Computed values

With DFT-LDA, we obtain for a neutral Te vacancy defect (3-fold site) in Ge1 Sb2 Se2 Te2 (R3m, rhombohedral) (28-atom supercell, elemental reference states) an E_f of 1.47 eV.
Calculations on a neutral Ti vacancy in Ti (Fm-3m) (27-atom cell, from the pure elements) with DFT (PBEsol) yield an E_f of 2.04 eV. When Ti (P63/mmc) is measured, the vacancy formation energy is 1.27 eV.
Calculations on a neutral Hg vacancy defect (site 5 of 5) in ordered HgS0.6Te0.4 (Cm, monoclinic) (30-atom supercell, elemental reference states) with rev-vdW-DF2 (remark: doubtful: it includes the strain energy of another functional's geometry) yield an E_f of 0.69 eV.
With r2SCAN meta-GGA, we obtain for a neutral Zn-on-Mg antisite (site 2 of 3) in Mg6ZnO7 (C2/m) (42-atom cell, from the pure elements) (remark: doubtful: it includes the strain energy of another functional's geometry) an E_f of 2.93 eV.
Calculations on a neutral Te vacancy (site 1 of 4) in SnGe4STe4 (Cm) (30-atom cell, from the pure elements) with r2SCAN meta-GGA (remark: doubtful: it includes the strain energy of another functional's geometry) yield an E_f of 2.09 eV.
Calculations on a neutral Cu interstitial defect in Ge1 S1 (R3m, rhombohedral) (32-atom supercell, S-rich conditions) with PET-OMAD-S (machine-learned potential) yield an E_f of 0.97 eV.
Calculations on a neutral W vacancy defect (next to 3 S and 3 Se) in ordered WS0.5Se1.5 (P3m1, trigonal) (24-atom supercell, elemental reference states) with DFT (PBE) (remark: doubtful: it includes the strain energy of another functional's geometry) yield an E_f of 5.04 eV.
With DFT-LDA, we obtain for neutral antisite Si on the Sn sublattice (site 3 of 3) in ordered Si0.5Sn0.5 (Imm2, orthorhombic) (30-atom supercell, Sn-rich conditions) an E_f of -0.34 eV.
With PET-OMat-S+D3(BJ) (machine-learned potential), we obtain for a neutral Ga vacancy defect (site 1 of 2) in indium gallium aluminum phosphide (In2Ga2AlP5) (Cm, monoclinic) (30-atom supercell, elemental reference states) an E_f of 4.23 eV.
With r2SCAN meta-GGA, we obtain for a neutral H interstitial in VPt3 (Pm-3m) (32-atom cell, Pt-rich) (remark: doubtful: it includes the strain energy of another functional's geometry) an E_f of 0.62 eV.
With DFT (PBEsol), we obtain for a neutral O vacancy defect (next to 1 Hf and 2 Zr) in hafnium titanium zirconium oxide (HfTiZr2O8) (C222, orthorhombic) (36-atom supercell, elemental reference states) an E_f of 6.47 eV.
With PET-MAD-S 1.6 (machine-learned potential), we obtain for a neutral Rh vacancy defect in Ir3Rh intermetallic (I4/mmm, tetragonal) (32-atom supercell, Rh-rich conditions) an E_f of 1.84 eV.